When the CH3CH2C(C)O* + O* → CH3CHC(C)O* + OH* step on the (321) surface of Mo is calculated with harmonic transition-state theory on optB88-vdW//rev-vdW-DF2 (remark: the same calculation in rev-vdW-DF2 missed its lab check on barriers), the base-10 logarithm of the per-site forward rate constant in s⁻¹ at 200 °C and unit coverages is 0.3, the base-10 logarithm of the per-site forward rate constant in s⁻¹ at 300 °C and unit coverages is 2.5, the base-10 logarithm of the per-site forward rate constant in s⁻¹ at 400 °C and unit coverages is 4.1 and the common logarithm of the rate constant of the back reaction in s⁻¹ per site, at 300 °C and unit coverages is 7.6.
We ran harmonic transition-state theory on optB88-vdW//rev-vdW-DF2 on the reaction cyclo[CH2CH2CH2CH2CH2CH]* → cyclo[CH2CH2CH2CH2CHCH]* + H* on Al-terminated γ-TiAl(110) (remark: the same calculation in rev-vdW-DF2 missed its lab check on barriers) and found that its log10 k_fwd (s⁻¹) at 200 °C is 3.1, its log10 k_fwd (s⁻¹) at 300 °C is 4.9, its log10 k_fwd (s⁻¹) at 400 °C is 6.1 and its common logarithm of the rate constant of the back reaction in s⁻¹ per site, at 300 °C and unit coverages is 2.0.
We ran harmonic transition-state theory on rev-vdW-DF2 on bond scission in SiClN(C(CH3)(NCH(CH3)2))(CH(CH3)2)* giving iPr-amd* + SiCl* on CoSi(100) with mixed Co/Si termination (iPr-amd: N,N'-diisopropylacetamidinate) (remark: this method missed its lab check on barriers) and found that its log10 k_fwd (s⁻¹) at 200 °C is 11.1, its log10 k_fwd (s⁻¹) at 300 °C is 11.3, its log10 k_fwd (s⁻¹) at 400 °C is 11.5 and its common logarithm of the rate constant of the back reaction in s⁻¹ per site, at 300 °C and unit coverages is 7.9.
We ran harmonic transition-state theory on optB88-vdW//rev-vdW-DF2 on SiH2N(C(CH3)(NCH(CH3)2))(CH(CH3)2)* → SiHN(C(CH3)(NCH(CH3)2))(CH(CH3)2)* + H* on Si-terminated CoSi2(111) (remark: the same calculation in rev-vdW-DF2 missed its lab check on barriers) and found that its log10 k_fwd (s⁻¹) at 200 °C is 6.9, its log10 k_fwd (s⁻¹) at 300 °C is 7.9, its log10 k_fwd (s⁻¹) at 400 °C is 8.7 and its common logarithm of the rate constant of the back reaction in s⁻¹ per site, at 300 °C and unit coverages is 7.0.
We ran harmonic transition-state theory on RPBE//rev-vdW-DF2 on the reaction Me-amd* + CH3OH* → HMe-amd* + CH3O* on Ir(111) (HMe-amd: N,N'-dimethylacetamidine, Me-amd: N,N'-dimethylacetamidinate) and found that its base-10 logarithm of the per-site forward rate constant in s⁻¹ at 200 °C and unit coverages is 2.5, its base-10 logarithm of the per-site forward rate constant in s⁻¹ at 300 °C and unit coverages is 4.1 and its base-10 logarithm of the per-site forward rate constant in s⁻¹ at 400 °C and unit coverages is 5.2.
When the reaction CH2CH* + O* → C2H2* + OH* on Ru(10-15) is calculated with harmonic transition-state theory on optB88-vdW//rev-vdW-DF2 (remark: the same calculation in rev-vdW-DF2 missed its lab check on barriers), the base-10 logarithm of the per-site forward rate constant in s⁻¹ at 200 °C and unit coverages is -0.6, the base-10 logarithm of the per-site forward rate constant in s⁻¹ at 300 °C and unit coverages is 1.8, the base-10 logarithm of the per-site forward rate constant in s⁻¹ at 400 °C and unit coverages is 3.6 and the common logarithm of the rate constant of the back reaction in s⁻¹ per site, at 300 °C and unit coverages is -0.4.
We ran harmonic transition-state theory on r2SCAN+rVV10//rev-vdW-DF2 on cleavage of hydrogen from surface-bound AlH(CH3)2Cl, with Al(CH3)2Cl and H both staying adsorbed, on θ-CuAl2(001) terminated by aluminum (remark: the same calculation in rev-vdW-DF2 missed its lab check on barriers; an adsorbate has partly split) and found that its log10 k_fwd (s⁻¹) at 200 °C is 9.4, its log10 k_fwd (s⁻¹) at 300 °C is 10.0 and its log10 k_fwd (s⁻¹) at 400 °C is 10.5.
We ran harmonic transition-state theory on rev-vdW-DF2 on surface decomposition of CH3NH* to CH2NH* + H* on the Al termination of Al3Ta(110) (remark: this method missed its lab check on barriers) and found that its log10 k_fwd (s⁻¹) at 200 °C is -5.5, its log10 k_fwd (s⁻¹) at 300 °C is -2.4, its log10 k_fwd (s⁻¹) at 400 °C is -0.2 and its common logarithm of the rate constant of the back reaction in s⁻¹ per site, at 300 °C and unit coverages is 7.5.
When the reaction SiFI3* → SiI3* + F* on Si-terminated C54-TiSi2(111) is calculated with harmonic transition-state theory on optB88-vdW//rev-vdW-DF2 (remark: the same calculation in rev-vdW-DF2 missed its lab check on barriers; the path may rise further; only an estimate, as no saddle converged; further bonds break past the saddle), the log10 k_fwd (s⁻¹) at 200 °C is 9.1, the log10 k_fwd (s⁻¹) at 300 °C is 9.7, the log10 k_fwd (s⁻¹) at 400 °C is 10.1, the common logarithm of the rate constant of the back reaction in s⁻¹ per site, at 300 °C and unit coverages is 3.1 and the log10 of the probability of reaction per surface impingement from the gas at 300 °C is -1.5.
We ran harmonic transition-state theory on RPBE//rev-vdW-DF2 on the surface reaction SiClI* → SiCl* + I* on the Si-terminated IrSi(011) surface (axes b < a < c) (remark: no saddle, as the path falls straight to the products) and found that its log10 k_fwd (s⁻¹) at 200 °C is 9.6, its log10 k_fwd (s⁻¹) at 300 °C is 10.1, its log10 k_fwd (s⁻¹) at 400 °C is 10.5 and its common logarithm of the rate constant of the back reaction in s⁻¹ per site, at 300 °C and unit coverages is 8.4.
We ran harmonic transition-state theory on r2SCAN+rVV10//rev-vdW-DF2 on the surface reaction Mo(NH2)F2(ads) → Mo(NH2)F(ads) + F(ads) on the Mo/N-terminated (001) plane of β-Mo2N (remark: the same calculation in rev-vdW-DF2 missed its lab check on barriers) and found that its log10 k_fwd (s⁻¹) at 200 °C is 6.9, its log10 k_fwd (s⁻¹) at 300 °C is 7.9, its log10 k_fwd (s⁻¹) at 400 °C is 8.6 and its common logarithm of the rate constant of the back reaction in s⁻¹ per site, at 300 °C and unit coverages is 8.6.
We ran harmonic transition-state theory on rev-vdW-DF2 on the decomposition of chemisorbed or physisorbed Hf(NH2)Cl4 to surface-bound Hf(NH2)Cl3 and Cl on Hf/N-terminated HfN(100) (remark: this method missed its lab check on barriers; the program warned about an electronic state) and found that its log10 k_fwd (s⁻¹) at 200 °C is 5.3, its log10 k_fwd (s⁻¹) at 300 °C is 6.6, its log10 k_fwd (s⁻¹) at 400 °C is 7.5 and its common logarithm of the rate constant of the back reaction in s⁻¹ per site, at 300 °C and unit coverages is 2.8.